Relaxed structures from a DFT study of Al on Ge's site at the 90° Shockley partial in Ge (Fd-3m)

They can include metastable forms and reference structures, such as a clean host or a free molecule. Learned potentials proposed many of the starting structures, and made any amorphous part.

The defect in the dipole's cell (AlGe575), relaxed in r2SCAN:
576
Lattice="19.6666 -19.7399 -0.006 21.9507 19.7399 -0.0039 0 0 16.0607" pbc="T T T"
Ge 17.18 -13.557 0.048
Ge 24.102 -13.557 0.04
Ge 19.492 -12.736 0.038
Ge 26.37 -12.688 0.028
Ge 12.452 -10.285 0.034
Ge 14.79 -9.45 -0.002
Ge 32.073 6.046 0.035
Ge 34.405 6.95 0.045
Ge 27.417 9.456 -0.003
Ge 29.753 10.299 0.035
Ge 15.837 12.701 0.031
Ge 22.714 12.747 0.041
Ge 18.106 13.568 0.044
Ge 21.935 -16.854 0.103
Ge 17.296 -16.019 0.101
Ge 7.798 -6.94 0.06
Ge 10.131 -6.04 0.051
Ge 10.12 -3.518 0.074
Ge 33.169 -3.02 0.113
Ge 5.277 -2.867 0.118
Ge 36.944 2.883 0.109
Ge 9.04 3.029 0.117
Ge 32.115 3.518 0.057
Ge 4.54 3.729 0.103
Ge 25.027 13.568 0.05
Ge 18.002 16.022 0.103
Ge 24.92 16.03 0.098
Ge 20.274 16.866 0.108
Ge 39.625 -0.411 0.201
Ge 2.584 0.423 0.207
Ge 4.939 -0.407 0.272
Ge 37.273 0.42 0.265
Ge 32.726 -0.643 0.543
Ge 9.485 0.651 0.55
Ge 30.347 -0.651 1.48
Ge 11.861 0.667 1.491
Ge 16.445 -0.415 1.761
Ge 23.403 -0.401 1.819
Ge 18.805 0.413 1.822
Ge 25.764 0.427 1.754
Ge 29.775 -10.223 1.933
Ge 32.088 -7.087 1.928
Ge 25.228 -6.984 1.936
Ge 20.662 -6.161 1.939
Ge 27.529 -6.18 1.912
Ge 20.776 -3.697 1.896
Ge 27.589 -3.74 1.87
Ge 13.728 -3.63 1.898
Ge 29.901 -3.032 1.855
Ge 16.13 -2.864 1.89
Ge 23.108 -2.854 1.883
Ge 19.098 2.867 1.887
Ge 26.08 2.877 1.883
Ge 12.306 3.048 1.862
Ge 28.486 3.639 1.881
Ge 21.429 3.708 1.896
Ge 14.619 3.754 1.874
Ge 14.68 6.195 1.917
Ge 21.546 6.172 1.941
Ge 16.98 6.998 1.939
Ge 23.877 6.997 1.949
Ge 10.12 7.102 1.936
Ge 12.433 10.238 1.939
Ge 22.953 -12.73 2.041
Ge 15.967 -10.272 2.01
Ge 22.915 -10.273 1.993
Ge 18.296 -9.455 1.995
Ge 11.288 -9.424 2.043
Ge 25.206 -9.431 1.979
Ge 18.332 -6.987 1.951
Ge 11.302 -6.914 2.046
Ge 34.361 -6.247 2.04
Ge 13.66 -6.116 1.958
Ge 28.548 6.124 1.953
Ge 7.849 6.258 2.048
Ge 30.909 6.918 2.034
Ge 17.002 9.444 1.983
Ge 30.919 9.429 2.04
Ge 23.911 9.464 1.997
Ge 19.294 10.285 1.995
Ge 26.241 10.28 2.009
Ge 19.255 12.743 2.045
Ge 18.484 -16.846 2.114
Ge 20.775 -16.018 2.105
Ge 13.665 -13.588 2.065
Ge 20.659 -13.559 2.052
Ge 15.99 -12.747 2.051
Ge 6.588 -6.141 2.072
Ge 34.298 -3.816 2.106
Ge 6.507 -3.667 2.113
Ge 36.52 -2.883 2.114
Ge 8.827 -2.767 2.121
Ge 33.375 2.782 2.115
Ge 5.689 2.897 2.121
Ge 35.7 3.675 2.099
Ge 7.911 3.826 2.112
Ge 26.215 12.754 2.052
Ge 21.549 13.571 2.055
Ge 21.438 16.03 2.106
Ge 23.731 16.858 2.114
Ge 1.471 -0.416 2.209
Ge 40.741 0.428 2.201
Ge 36.158 -0.429 2.298
Ge 6.05 0.445 2.303
Ge 8.43 -0.325 2.488
Ge 33.776 0.338 2.48
Ge 12.926 -0.313 3.573
Ge 29.285 0.325 3.568
Ge 26.884 -0.41 3.738
Ge 15.324 0.424 3.744
Ge 19.927 -0.417 3.835
Ge 22.28 0.429 3.833
Ge 28.629 -9.441 3.943
Ge 28.631 -7.021 3.924
Ge 30.947 -6.319 3.924
Ge 24.114 -6.144 3.939
Ge 30.949 -3.917 3.889
Ge 17.281 -3.698 3.904
Ge 24.221 -3.683 3.895
Ge 19.64 -2.873 3.899
Ge 26.539 -2.857 3.87
Ge 12.557 -2.762 3.897
Ge 29.65 2.777 3.889
Ge 15.668 2.871 3.874
Ge 22.568 2.885 3.898
Ge 17.984 3.696 3.896
Ge 24.93 3.707 3.898
Ge 11.258 3.932 3.895
Ge 18.094 6.157 3.942
Ge 11.262 6.334 3.932
Ge 13.578 7.036 3.929
Ge 13.58 9.455 3.949
Ge 26.371 -12.687 4.043
Ge 19.459 -10.273 4.008
Ge 26.338 -10.252 3.992
Ge 14.791 -9.45 4.014
Ge 21.771 -9.445 3.995
Ge 14.822 -6.965 3.971
Ge 21.804 -6.983 3.952
Ge 17.175 -6.165 3.953
Ge 25.034 6.175 3.952
Ge 20.404 6.994 3.952
Ge 27.388 6.972 3.967
Ge 20.437 9.457 3.998
Ge 27.417 9.457 4.012
Ge 15.871 10.264 3.996
Ge 22.748 10.284 4.009
Ge 29.756 10.29 4.048
Ge 15.838 12.699 4.048
Ge 21.941 -16.853 4.119
Ge 17.288 -16.02 4.11
Ge 17.18 -13.557 4.065
Ge 24.103 -13.556 4.055
Ge 19.493 -12.737 4.054
Ge 12.452 -10.284 4.051
Ge 7.799 -6.945 4.072
Ge 10.131 -6.042 4.066
Ge 10.119 -3.519 4.089
Ge 33.169 -3.016 4.125
Ge 5.277 -2.866 4.133
Ge 36.93 2.881 4.124
Ge 9.039 3.029 4.133
Ge 32.092 3.528 4.081
Ge 4.544 3.729 4.119
Ge 32.073 6.051 4.061
Ge 34.407 6.95 4.066
Ge 22.714 12.748 4.056
Ge 18.105 13.57 4.059
Ge 25.027 13.567 4.065
Ge 18 16.025 4.117
Ge 24.921 16.03 4.113
Ge 20.273 16.866 4.123
Ge 39.624 -0.41 4.215
Ge 2.587 0.424 4.222
Ge 4.94 -0.406 4.287
Ge 37.268 0.42 4.283
Ge 32.726 -0.637 4.561
Ge 9.485 0.652 4.566
Ge 30.347 -0.651 5.503
Ge 11.861 0.667 5.506
Ge 16.445 -0.415 5.775
Ge 23.402 -0.401 5.834
Ge 18.805 0.413 5.836
Ge 25.763 0.427 5.773
Ge 29.775 -10.223 5.949
Ge 32.087 -7.087 5.944
Ge 27.529 -6.18 5.927
Ge 20.775 -3.697 5.911
Ge 27.589 -3.74 5.887
Ge 13.728 -3.63 5.913
Ge 29.902 -3.033 5.872
Ge 16.13 -2.864 5.905
Ge 23.108 -2.855 5.899
Ge 19.098 2.867 5.899
Ge 26.079 2.877 5.902
Ge 12.306 3.048 5.878
Ge 28.485 3.638 5.912
Ge 21.429 3.709 5.907
Ge 14.619 3.754 5.89
Ge 14.68 6.194 5.933
Ge 15.967 -10.272 6.027
Ge 22.915 -10.273 6.008
Ge 18.296 -9.455 6.011
Ge 25.206 -9.431 5.994
Ge 18.332 -6.988 5.966
Ge 25.228 -6.984 5.952
Ge 20.661 -6.161 5.954
Ge 13.66 -6.116 5.974
Ge 28.548 6.124 5.972
Ge 21.547 6.172 5.955
Ge 16.981 6.997 5.955
Ge 23.877 6.997 5.964
Ge 10.12 7.102 5.951
Ge 17.002 9.444 5.999
Ge 23.911 9.464 6.011
Ge 12.433 10.238 5.954
Ge 19.294 10.285 6.01
Ge 26.241 10.28 6.025
Ge 18.485 -16.846 6.124
Ge 20.775 -16.018 6.115
Ge 13.664 -13.587 6.087
Ge 20.66 -13.559 6.068
Ge 15.99 -12.747 6.067
Ge 22.953 -12.73 6.056
Ge 11.287 -9.424 6.061
Ge 11.302 -6.914 6.061
Ge 34.36 -6.245 6.055
Ge 6.589 -6.142 6.085
Ge 34.296 -3.813 6.121
Ge 6.507 -3.668 6.126
Ge 36.519 -2.882 6.13
Ge 8.827 -2.767 6.136
Ge 33.376 2.782 6.124
Ge 5.689 2.897 6.138
Ge 35.7 3.676 6.119
Ge 7.911 3.826 6.129
Ge 7.849 6.258 6.063
Ge 30.909 6.919 6.063
Ge 30.918 9.43 6.058
Ge 19.255 12.743 6.059
Ge 26.215 12.754 6.067
Ge 21.549 13.571 6.07
Ge 21.438 16.03 6.121
Ge 23.731 16.858 6.129
Ge 1.471 -0.416 6.223
Ge 40.741 0.428 6.215
Ge 36.157 -0.428 6.316
Ge 6.05 0.445 6.319
Ge 8.43 -0.325 6.503
Ge 33.775 0.339 6.5
Ge 12.927 -0.312 7.588
Ge 29.285 0.329 7.588
Ge 19.926 -0.417 7.849
Ge 26.885 -0.41 7.756
Ge 15.325 0.424 7.759
Ge 22.277 0.428 7.848
Ge 28.63 -7.023 7.94
Ge 30.946 -6.32 7.939
Ge 30.948 -3.919 7.906
Ge 17.28 -3.698 7.919
Ge 24.221 -3.683 7.91
Ge 19.639 -2.873 7.914
Ge 26.538 -2.856 7.886
Ge 12.558 -2.762 7.912
Ge 29.657 2.78 7.916
Ge 15.67 2.871 7.889
Ge 22.561 2.884 7.91
Ge 17.988 3.695 7.911
Ge 24.917 3.708 7.911
Ge 11.258 3.932 7.911
Ge 11.262 6.334 7.947
Ge 13.578 7.036 7.945
Ge 19.46 -10.272 8.024
Ge 26.337 -10.253 8.007
Ge 14.79 -9.45 8.03
Ge 21.771 -9.445 8.01
Ge 28.628 -9.442 7.959
Ge 14.822 -6.965 7.986
Ge 21.804 -6.983 7.967
Ge 17.175 -6.165 7.968
Ge 24.114 -6.144 7.954
Ge 18.095 6.156 7.957
Ge 25.034 6.175 7.967
Ge 20.405 6.994 7.967
Ge 27.39 6.97 7.988
Ge 13.58 9.456 7.965
Ge 20.438 9.457 8.013
Ge 27.417 9.456 8.028
Ge 15.871 10.266 8.011
Ge 22.749 10.283 8.024
Ge 21.935 -16.854 8.134
Ge 17.297 -16.019 8.12
Ge 17.18 -13.557 8.082
Ge 24.102 -13.557 8.071
Ge 19.493 -12.736 8.069
Ge 26.37 -12.688 8.059
Ge 12.452 -10.286 8.068
Ge 7.799 -6.941 8.085
Ge 10.132 -6.04 8.082
Ge 10.12 -3.518 8.103
Ge 33.166 -3.015 8.14
Ge 5.277 -2.867 8.148
Ge 36.945 2.883 8.138
Ge 9.04 3.029 8.148
Ge 32.111 3.518 8.104
Ge 4.539 3.729 8.134
Ge 32.071 6.045 8.088
Ge 34.404 6.949 8.087
Ge 29.754 10.298 8.062
Ge 15.837 12.701 8.063
Ge 22.714 12.747 8.071
Ge 18.106 13.568 8.073
Ge 25.027 13.568 8.081
Ge 18.002 16.023 8.131
Ge 24.92 16.03 8.128
Ge 20.274 16.866 8.137
Ge 39.625 -0.411 8.228
Ge 2.584 0.423 8.237
Ge 4.939 -0.407 8.302
Ge 37.273 0.42 8.298
Ge 32.722 -0.639 8.581
Ge 9.486 0.651 8.581
Ge 30.34 -0.648 9.528
Ge 11.862 0.667 9.522
Ge 16.446 -0.414 9.791
Ge 23.4 -0.402 9.848
Ge 25.758 0.425 9.788
Ge 27.528 -6.181 9.942
Ge 20.774 -3.697 9.926
Ge 27.588 -3.741 9.903
Ge 13.729 -3.629 9.928
Ge 29.9 -3.031 9.887
Ge 16.131 -2.863 9.92
Ge 23.106 -2.855 9.913
Ge 18.806 0.413 9.852
Ge 19.1 2.867 9.915
Ge 26.069 2.877 9.907
Ge 12.307 3.048 9.893
Ge 28.465 3.627 9.935
Ge 21.432 3.708 9.925
Ge 14.62 3.754 9.905
Ge 14.68 6.194 9.948
Ge 15.967 -10.273 10.043
Ge 22.914 -10.274 10.023
Ge 29.775 -10.223 9.964
Ge 18.295 -9.455 10.026
Ge 25.205 -9.432 10.009
Ge 32.088 -7.087 9.959
Ge 18.332 -6.988 9.981
Ge 25.227 -6.985 9.967
Ge 20.661 -6.161 9.969
Ge 13.661 -6.114 9.989
Ge 28.556 6.117 9.988
Ge 21.547 6.172 9.97
Ge 16.981 6.997 9.97
Ge 23.877 6.996 9.98
Ge 10.12 7.102 9.966
Ge 17.002 9.444 10.014
Ge 23.912 9.463 10.027
Ge 12.433 10.238 9.97
Ge 19.294 10.285 10.025
Ge 26.242 10.28 10.04
Ge 18.476 -16.846 10.143
Ge 20.769 -16.019 10.133
Ge 13.66 -13.592 10.108
Ge 20.658 -13.56 10.083
Ge 15.984 -12.748 10.083
Ge 22.952 -12.731 10.072
Ge 11.287 -9.422 10.076
Ge 11.303 -6.913 10.076
Ge 34.359 -6.242 10.07
Ge 6.589 -6.143 10.101
Ge 34.296 -3.81 10.137
Ge 6.507 -3.669 10.142
Ge 36.522 -2.887 10.144
Ge 35.698 3.668 10.117
Ge 7.91 3.826 10.144
Ge 7.849 6.258 10.078
Ge 30.914 6.933 10.091
Ge 30.915 9.435 10.066
Ge 19.255 12.743 10.075
Ge 26.215 12.754 10.082
Ge 21.549 13.571 10.085
Ge 21.437 16.03 10.137
Ge 23.73 16.858 10.144
Ge 8.827 -2.767 10.151
Ge 1.468 -0.416 10.239
Ge 40.738 0.428 10.231
Ge 33.388 2.79 10.157
Ge 5.687 2.897 10.153
Ge 36.161 -0.437 10.327
Ge 6.05 0.445 10.334
Ge 8.429 -0.325 10.518
Ge 33.795 0.354 10.494
Ge 12.928 -0.312 11.604
Ge 29.251 0.334 11.604
Ge 26.873 -0.424 11.77
Ge 15.326 0.424 11.774
Ge 30.951 -3.915 11.92
Ge 17.283 -3.696 11.934
Ge 24.215 -3.688 11.925
Ge 19.641 -2.872 11.93
Ge 26.529 -2.864 11.901
Ge 12.558 -2.762 11.928
Ge 19.928 -0.416 11.866
Ge 22.28 0.429 11.864
Ge 29.656 2.766 11.91
Ge 15.67 2.871 11.904
Ge 22.568 2.885 11.929
Ge 17.988 3.696 11.926
Ge 24.927 3.706 11.929
Ge 11.258 3.932 11.925
Ge 19.458 -10.275 12.039
Ge 26.338 -10.252 12.022
Ge 14.793 -9.443 12.044
Ge 21.768 -9.447 12.025
Ge 28.629 -9.44 11.974
Ge 14.826 -6.96 12.001
Ge 21.801 -6.985 11.982
Ge 28.631 -7.021 11.955
Ge 30.947 -6.316 11.954
Ge 17.177 -6.162 11.983
Ge 24.111 -6.147 11.969
Ge 18.095 6.156 11.972
Ge 25.036 6.174 11.982
Ge 11.262 6.334 11.962
Ge 13.578 7.036 11.96
Ge 20.405 6.994 11.982
Ge 27.39 6.971 11.997
Ge 13.58 9.455 11.979
Ge 20.438 9.457 12.028
Ge 27.418 9.456 12.043
Ge 15.871 10.266 12.025
Ge 22.75 10.283 12.039
Ge 21.935 -16.854 12.149
Ge 17.279 -16.024 12.142
Ge 17.177 -13.56 12.095
Ge 24.102 -13.556 12.086
Ge 19.489 -12.739 12.084
Ge 26.37 -12.688 12.074
Ge 12.46 -10.279 12.081
Ge 7.799 -6.944 12.103
Ge 10.132 -6.041 12.097
Ge 10.12 -3.519 12.119
Al 32.079 3.513 12.117
Ge 4.539 3.729 12.149
Ge 32.073 6.033 12.094
Ge 34.384 6.964 12.097
Ge 29.756 10.293 12.078
Ge 15.837 12.701 12.078
Ge 22.715 12.747 12.086
Ge 18.106 13.568 12.089
Ge 25.027 13.568 12.096
Ge 18.002 16.022 12.147
Ge 24.92 16.03 12.143
Ge 33.168 -3.004 12.155
Ge 5.277 -2.867 12.163
Ge 39.62 -0.41 12.245
Ge 36.918 2.883 12.158
Ge 9.039 3.029 12.163
Ge 20.273 16.867 12.153
Ge 4.938 -0.407 12.318
Ge 2.584 0.423 12.252
Ge 37.266 0.421 12.313
Ge 32.739 -0.62 12.584
Ge 9.485 0.651 12.596
Ge 30.35 -0.643 13.521
Ge 11.861 0.667 13.537
Ge 16.446 -0.414 13.807
Ge 25.758 0.427 13.801
Ge 20.774 -3.697 13.942
Ge 27.591 -3.738 13.915
Ge 13.729 -3.629 13.944
Ge 29.903 -3.024 13.901
Ge 16.131 -2.863 13.935
Ge 23.106 -2.855 13.929
Ge 23.401 -0.401 13.866
Ge 18.806 0.413 13.867
Ge 19.1 2.867 13.931
Ge 26.072 2.878 13.938
Ge 12.307 3.048 13.908
Ge 28.47 3.627 13.913
Ge 21.432 3.708 13.94
Ge 14.62 3.754 13.92
Ge 22.914 -10.273 14.038
Ge 29.775 -10.223 13.979
Ge 18.295 -9.455 14.041
Ge 25.206 -9.431 14.025
Ge 32.088 -7.087 13.973
Ge 18.332 -6.988 13.996
Ge 25.228 -6.984 13.982
Ge 20.661 -6.161 13.985
Ge 27.529 -6.178 13.958
Ge 13.661 -6.114 14.004
Ge 28.555 6.118 13.997
Ge 14.68 6.194 13.963
Ge 21.547 6.172 13.986
Ge 16.981 6.997 13.985
Ge 23.878 6.996 13.994
Ge 10.12 7.102 13.981
Ge 17.002 9.444 14.028
Ge 23.912 9.463 14.042
Ge 12.433 10.238 13.984
Ge 19.294 10.285 14.041
Ge 20.769 -16.019 14.148
Ge 13.659 -13.594 14.105
Ge 20.658 -13.56 14.098
Ge 15.983 -12.749 14.096
Ge 22.952 -12.731 14.087
Ge 15.967 -10.274 14.055
Ge 11.287 -9.421 14.088
Ge 11.303 -6.913 14.092
Ge 34.359 -6.242 14.084
Ge 6.589 -6.143 14.116
Ge 34.296 -3.81 14.149
Ge 33.384 2.763 14.141
Ge 7.849 6.258 14.093
Ge 30.913 6.937 14.07
Ge 30.915 9.438 14.094
Ge 26.242 10.28 14.054
Ge 19.255 12.742 14.09
Ge 26.215 12.754 14.098
Ge 21.549 13.571 14.1
Ge 18.476 -16.846 14.157
Ge 6.507 -3.669 14.157
Ge 36.522 -2.887 14.161
Ge 8.827 -2.767 14.167
Ge 40.738 0.428 14.246
Ge 5.687 2.897 14.167
Ge 35.691 3.666 14.166
Ge 7.91 3.826 14.158
Ge 21.438 16.03 14.151
Ge 23.731 16.858 14.16
Ge 1.469 -0.416 14.254
Ge 36.158 -0.438 14.346
Ge 6.05 0.445 14.349
Ge 8.429 -0.325 14.533
Ge 33.788 0.342 14.538
Ge 12.927 -0.312 15.619
Ge 29.286 0.332 15.608
Ge 26.886 -0.409 15.782
Ge 15.325 0.425 15.789
Ge 30.948 -3.917 15.933
Ge 17.281 -3.698 15.949
Ge 24.221 -3.682 15.94
Ge 19.639 -2.873 15.945
Ge 26.539 -2.855 15.914
Ge 12.558 -2.762 15.943
Ge 19.926 -0.417 15.882
Ge 22.278 0.428 15.879
Ge 29.659 2.784 15.921
Ge 15.67 2.871 15.919
Ge 22.562 2.884 15.947
Ge 17.988 3.696 15.942
Ge 24.919 3.707 15.947
Ge 11.258 3.932 15.94
Ge 26.338 -10.253 16.037
Ge 21.771 -9.445 16.04
Ge 28.628 -9.441 15.989
Ge 14.822 -6.965 16.016
Ge 21.804 -6.982 15.997
Ge 28.63 -7.022 15.969
Ge 30.946 -6.319 15.969
Ge 17.175 -6.165 15.999
Ge 24.114 -6.143 15.984
Ge 18.095 6.156 15.988
Ge 25.034 6.175 15.998
Ge 11.262 6.334 15.977
Ge 13.578 7.036 15.975
Ge 20.405 6.994 15.997
Ge 27.39 6.97 16.006
Ge 13.58 9.456 15.994
Ge 20.438 9.457 16.044
Ge 15.871 10.266 16.04
Ge 19.46 -10.272 16.054
Ge 22.749 10.283 16.054
